r²SCAN gives ThBC (P4122) a net magnetic moment of 0.00 μB/atom.
r²SCAN predicts that Be2GeSiAs4 (I-4) has a bulk modulus of 80 GPa.
r²SCAN predicts that TmIr₂P₂ (thulium iridium phosphide) (P4/nmm) (remark: 4f moments left out) has a net magnetic moment of 0.00 μB/atom.
r²SCAN predicts that the (131) intermetallic Au₄Pb₃ surface (Cmcm) has a surface energy of 0.55 J/m2.